First-principles data

| crystal | case | method | remark | NQCC C_Q for Ga-71 [MHz] |
|---|---|---|---|---|
| a-InGaZnO$_4$ (low density, 4.75 g/cc) | Ga atom (bonded to 4 O; 3.59 Å from the defect) at an O vacancy holding two H (charge 0; as two H on metals; the missing O was bonded to 2 In, 1 Ga and 1 Zn; nearest metals In at 2.0 Å, Ga at 2.3 Å, In at 2.5 Å, Zn at 2.5 Å and Zn at 3.4 Å) | LAK on r2SCAN geometries | such values missed their lab check; a learned potential made the glass | 22.8 |